First-principles data

r²SCAN predicts that Mg3AuRh4 [I4/mmm, no. 139] has an energy of formation of -0.34 eV/atom.

GGA-PBEsol gives SnGe2SiSe8 [P-4, no. 81] an onset of strong absorption (10 per μm) of 1.982 eV, a reflectance at 589 nm of 36.91 %, a refractive index at 589 nm of 3.898, an extinction coefficient at 589 nm of 0.850, a refractive index at 193 nm of 1.782 and an extinction coefficient at 193 nm of 2.002.

r²SCAN predicts that Cd2CuC10N4O8H14Cl4 [P-1, no. 2] has a bulk modulus of 18 GPa.

GGA-PBEsol gives GaInNSb [P3m1, no. 156] (at 12 GPa) a density of states within about 0.2 eV of the Fermi level of 0.270 states/eV per atom.

r²SCAN gives CmCl3 [P6_3/m, no. 176] (+3.6% shear strain between [11-20] and [1-100]) a lowest optical phonon at the zone centre (negative if imaginary) of 63.61 cm⁻¹.

GGA-PBEsol predicts that NaYbO2 [R-3m] has a volume of 13.0 Å³/atom.

GGA-PBEsol predicts that Li2Al2SiS6 [Cc] has a volume of 20.1 Å³/atom.

SOGGA gives La2ErO4Cl [P4/mmm, no. 123] (remark: not the ground state) a largest spin moment on one atom of 2.837 μB.